Calculated properties

Compound & System & Functional & Remark & Quadrupole coupling C_Q of ⁶⁷Zn [MHz] & Field-gradient asymmetry η \\
\hline
amorphous InGaZnO4 & Zn atom (bonded to 3 O; to 4 O without the defect; 2.57 Å from the defect) at interstitial H (charge -1; as a hydroxyl; nearest metals Zn at 2.1 Å, Ga at 2.4 Å, In at 2.5 Å, Zn at 2.6 Å and Zn at 2.7 Å) & r²SCAN & such values missed their lab check; a learned potential made the glass; metals trap two of the electrons, and in HSE06 such forms are almost never as stable as charge +1; includes a lasting rearrangement of the glass; the sign means little, as η is near 1 & -14.3 & 0.98 \\